Simulation summary

PdPoSb (space group P2_13, cubic) | r2SCAN+rVV10 | formation enthalpy: -0.30 eV/atom
Bi2OPbS3 (space group P4/nmm, tetragonal) | r2SCAN+rVV10 | net magnetization: 0.00 μB/atom